r2SCAN predicts that Ge_Si–Au_Si in silicon (total magnetization (μB): 3 for q = 0, 2 for q = -1, metastable minimum for q = -1) (remark: the spin is unsure; the pair isn't bound at some charges) has a mass-weighted displacement ΔQ between the charge states (0/-1) of 2.26 amu^½ Å and a largest displacement of an atom between the charge states (0/-1) of 0.12 Å.